Simulation summary

When Au<sub>i</sub> in GaAs (gallium arsenide) (defect charge of +1) is calculated with DFT-r2SCAN, the minimum principal value of the onsite force-constant tensor Φ<sub>ii</sub> of the gold atom is 1.6 eV/Å², the Au self-force constant in the principal direction of intermediate stiffness is 8.8 eV/Å² and the on-site spring constant k<sub>max</sub> of gold in the direction of greatest stiffness is 8.8 eV/Å².

We ran DFT-HSE06 on Au<sub>Zn</sub> in ZnO (zinc oxide) (charge state +1, Au relaxed off-center) and found that its minimum principal value of the onsite force-constant tensor Φ<sub>ii</sub> of the gold atom is 6.8 eV/Å², its Au self-force constant in the principal direction of intermediate stiffness is 10.3 eV/Å² and its on-site spring constant k<sub>max</sub> of gold in the direction of greatest stiffness is 34.9 eV/Å².